{"formula": "wurtzite-stannite Ag₂HgSnS₄", "xc": "r2SCAN+rVV10", "stiffness matrix element C44 [GPa]": 10.0, "stiffness matrix element C55 [GPa]": 10.4, "stiffness matrix element C66 [GPa]": 10.0}
{"formula": "hexagonal Y₁₀Ga₃Sb₃", "sg": "P6̄2m", "xc": "r²SCAN", "stiffness matrix element C11 [GPa]": 144, "stiffness matrix element C12 [GPa]": 43.0, "stiffness matrix element C13 [GPa]": 31.3, "stiffness matrix element C33 [GPa]": 107, "stiffness matrix element C44 [GPa]": 42.2}
{"formula": "cubic ScPtZnAl", "sg": "F4̄3m", "xc": "r²SCAN", "stiffness matrix element C11 [GPa]": 157, "stiffness matrix element C12 [GPa]": 123, "stiffness matrix element C44 [GPa]": 66.6}
{"formula": "monoclinic BiRuO₄", "sg": "C2/c", "xc": "r²SCAN", "stiffness matrix element C46 [GPa]": -21.1}
{"formula": "monoclinic C₄H₇KO₆", "sg": "Cc", "xc": "r2SCAN+rVV10", "stiffness matrix element C44 [GPa]": 9.6, "stiffness matrix element C55 [GPa]": 16.2, "stiffness matrix element C66 [GPa]": 8.6, "stiffness matrix element C15 [GPa]": -1.7, "stiffness matrix element C25 [GPa]": -0.3, "stiffness matrix element C35 [GPa]": -21.2}
{"formula": "triclinic ordered Ba₀.₂₅Sr₀.₇₅CoO₃", "sg": "P1", "xc": "r2SCAN+U", "stiffness matrix element C11 [GPa]": 244, "stiffness matrix element C12 [GPa]": 21.5, "stiffness matrix element C13 [GPa]": 40.7, "stiffness matrix element C22 [GPa]": 157, "stiffness matrix element C23 [GPa]": 58.5, "stiffness matrix element C33 [GPa]": 157}
{"formula": "monoclinic AuIrTe₄", "sg": "P2/m", "xc": "r2SCAN+rVV10", "stiffness matrix element C46 [GPa]": -12.7}
{"formula": "rhombohedral tristrontium tellurate", "sg": "R3̄", "xc": "r²SCAN", "stiffness matrix element C15 [GPa]": 6.0}
{"formula": "Cs2Pt3USe6", "sg": "Fmmm", "xc": "r2SCAN+rVV10", "stiffness matrix element C11 [GPa]": 64.5, "stiffness matrix element C12 [GPa]": 14.9, "stiffness matrix element C13 [GPa]": 31.3, "stiffness matrix element C22 [GPa]": 29.6, "stiffness matrix element C23 [GPa]": 16.2, "stiffness matrix element C33 [GPa]": 64.7}
{"formula": "monoclinic La₂CoIrO₆", "sg": "P2₁/c", "xc": "r2SCAN+U", "stiffness matrix element C11 [GPa]": 221, "stiffness matrix element C12 [GPa]": 157, "stiffness matrix element C13 [GPa]": 129, "stiffness matrix element C22 [GPa]": 202, "stiffness matrix element C23 [GPa]": 140, "stiffness matrix element C33 [GPa]": 268}
{"formula": "monoclinic Mg₄Cu₂Zn₃", "sg": "C2/m", "xc": "r²SCAN", "stiffness matrix element C11 [GPa]": 91.2, "stiffness matrix element C12 [GPa]": 52.4, "stiffness matrix element C13 [GPa]": 40.4, "stiffness matrix element C22 [GPa]": 131, "stiffness matrix element C23 [GPa]": 43.3, "stiffness matrix element C33 [GPa]": 103}
{"formula": "tetragonal YCuSi", "sg": "I4₁md", "xc": "r²SCAN", "stiffness matrix element C11 [GPa]": 161, "stiffness matrix element C12 [GPa]": 65.8, "stiffness matrix element C13 [GPa]": 72.5, "stiffness matrix element C33 [GPa]": 198, "stiffness matrix element C44 [GPa]": 61.9, "stiffness matrix element C66 [GPa]": 60.4}
{"formula": "monoclinic Pd₈Au₃", "sg": "C2/m", "xc": "r²SCAN", "stiffness matrix element C46 [GPa]": 2.3}
{"formula": "Y(OH)2I", "sg": "P21/m", "xc": "r2SCAN+rVV10", "stiffness matrix element C11 [GPa]": 96.6, "stiffness matrix element C12 [GPa]": 34.3, "stiffness matrix element C13 [GPa]": 24.7, "stiffness matrix element C22 [GPa]": 129, "stiffness matrix element C23 [GPa]": 25.0, "stiffness matrix element C33 [GPa]": 39.1}
{"formula": "CaNi5Si2", "sg": "Immm", "xc": "r²SCAN", "stiffness matrix element C44 [GPa]": 51.5, "stiffness matrix element C55 [GPa]": 110, "stiffness matrix element C66 [GPa]": 81.2}
{"formula": "Ca2Pd2ZnAl", "sg": "Ibam", "xc": "r²SCAN", "stiffness matrix element C11 [GPa]": 78.6, "stiffness matrix element C12 [GPa]": 49.5, "stiffness matrix element C13 [GPa]": 43.3, "stiffness matrix element C22 [GPa]": 71.5, "stiffness matrix element C23 [GPa]": 49.5, "stiffness matrix element C33 [GPa]": 77.7}
{"formula": "Rh4IrZn", "sg": "Pmmm", "xc": "r²SCAN", "stiffness matrix element C44 [GPa]": 128, "stiffness matrix element C55 [GPa]": 80.5, "stiffness matrix element C66 [GPa]": 177}
{"formula": "tetragonal Sc₂Mg₂Pd", "sg": "I4/mmm", "xc": "r²SCAN", "stiffness matrix element C11 [GPa]": 114, "stiffness matrix element C12 [GPa]": 40.2, "stiffness matrix element C13 [GPa]": 45.6, "stiffness matrix element C33 [GPa]": 75.0, "stiffness matrix element C44 [GPa]": 49.9, "stiffness matrix element C66 [GPa]": 32.4}
{"formula": "BaCuFeF7", "sg": "C2", "xc": "r2SCAN+U", "stiffness matrix element C46 [GPa]": 5.2}
{"formula": "rhombohedral Pd₃Tl₂Se₂", "sg": "R3̄m", "xc": "r²SCAN", "stiffness matrix element C11 [GPa]": 87.9, "stiffness matrix element C12 [GPa]": 55.9, "stiffness matrix element C13 [GPa]": 35.8, "stiffness matrix element C33 [GPa]": 67.2, "stiffness matrix element C44 [GPa]": 19.9, "stiffness matrix element C14 [GPa]": -3.4}
{"formula": "cubic Y₄NiGa₁₂", "sg": "Im3̄m", "xc": "r²SCAN", "stiffness matrix element C11 [GPa]": 159, "stiffness matrix element C12 [GPa]": 47.7, "stiffness matrix element C44 [GPa]": 59.7}
{"formula": "monoclinic Pd₂RuF₈", "sg": "C2/m", "xc": "r²SCAN", "stiffness matrix element C11 [GPa]": 98.7, "stiffness matrix element C12 [GPa]": 24.5, "stiffness matrix element C13 [GPa]": 28.7, "stiffness matrix element C22 [GPa]": 160, "stiffness matrix element C23 [GPa]": 42.7, "stiffness matrix element C33 [GPa]": 150}
{"formula": "C4H12O14P2Zn", "sg": "P-1", "xc": "r2SCAN+rVV10", "stiffness matrix element C24 [GPa]": 2.0, "stiffness matrix element C25 [GPa]": -2.3, "stiffness matrix element C26 [GPa]": 1.0, "stiffness matrix element C34 [GPa]": -1.5, "stiffness matrix element C35 [GPa]": -12.7, "stiffness matrix element C36 [GPa]": -5.6}
{"formula": "NbZn2Al", "sg": "P4/mmm", "xc": "r²SCAN", "stiffness matrix element C11 [GPa]": 254, "stiffness matrix element C12 [GPa]": 79.6, "stiffness matrix element C13 [GPa]": 81.7, "stiffness matrix element C33 [GPa]": 242, "stiffness matrix element C44 [GPa]": 103, "stiffness matrix element C66 [GPa]": 91.2}
{"formula": "tetragonal PtPb₄", "sg": "P4/nbm", "xc": "r²SCAN", "stiffness matrix element C11 [GPa]": 86.3, "stiffness matrix element C12 [GPa]": 41.8, "stiffness matrix element C13 [GPa]": 41.2, "stiffness matrix element C33 [GPa]": 63.1, "stiffness matrix element C44 [GPa]": 10.4, "stiffness matrix element C66 [GPa]": 17.5}
{"formula": "monoclinic Na₂ZnSi₃O₈", "sg": "P2₁", "xc": "r²SCAN", "stiffness matrix element C11 [GPa]": 100, "stiffness matrix element C12 [GPa]": 38.0, "stiffness matrix element C13 [GPa]": 39.1, "stiffness matrix element C22 [GPa]": 104, "stiffness matrix element C23 [GPa]": 13.2, "stiffness matrix element C33 [GPa]": 87.4}
{"formula": "Ag4Au3In2", "sg": "C2/m", "xc": "r²SCAN", "stiffness matrix element C46 [GPa]": 7.0}
{"formula": "cubic Mg₄P₆N₁₂Se", "sg": "I4̄3m", "xc": "r²SCAN", "stiffness matrix element C11 [GPa]": 228, "stiffness matrix element C12 [GPa]": 114, "stiffness matrix element C44 [GPa]": 93.7}
{"formula": "monoclinic Ca₂Ir₂GaGe₃", "sg": "Cm", "xc": "r²SCAN", "stiffness matrix element C11 [GPa]": 108, "stiffness matrix element C12 [GPa]": 46.9, "stiffness matrix element C13 [GPa]": 28.7, "stiffness matrix element C22 [GPa]": 185, "stiffness matrix element C23 [GPa]": 96.8, "stiffness matrix element C33 [GPa]": 104}
{"formula": "NiMnTi2O6", "sg": "R3", "xc": "r2SCAN+U", "stiffness matrix element C11 [GPa]": 335, "stiffness matrix element C12 [GPa]": 163, "stiffness matrix element C13 [GPa]": 115, "stiffness matrix element C33 [GPa]": 264, "stiffness matrix element C44 [GPa]": 72.5, "stiffness matrix element C14 [GPa]": 8.4}
{"formula": "monoclinic HfMnAu₄", "sg": "C2/m", "xc": "r²SCAN", "stiffness matrix element C46 [GPa]": -10.5}
{"formula": "cubic MgIrPdSn", "sg": "F4̄3m", "xc": "r²SCAN", "remark": "elastically unstable", "stiffness matrix element C11 [GPa]": 154, "stiffness matrix element C12 [GPa]": 160, "stiffness matrix element C44 [GPa]": 84.3}